DFT results

We ran r2SCAN meta-GGA on NaLiZnH4 (Cmcm) and found that its enthalpy of formation is -0.23 eV per atom. When Nb3AuGa (P213) is calculated with r2SCAN meta-GGA, the enthalpy of formation is -0.23 eV per atom. When La2Pd3Cu (Pmm2) is calculated with r2SCAN meta-GGA, the enthalpy of formation is -0.69 eV per atom. When Y4Si3S12 (R3c) is calculated with r2SCAN meta-GGA, the enthalpy of formation is -1.62 eV per atom. We ran r2SCAN+rVV10 on Tl5BrCl5 (No. 12) and found that its enthalpy of formation is -1.03 eV per atom. We ran r2SCAN meta-GGA on Pb13O10Br6 (No. 15) and found that its enthalpy of formation is -1.26 eV per atom. When ilmenite AgSbO3 (No. 148) is calculated with r2SCAN meta-GGA, the enthalpy of formation is -1.13 eV per atom. When BaCu3Pd4O12 (No. 204) is calculated with r2SCAN+U, the enthalpy of formation is -0.89 eV per atom.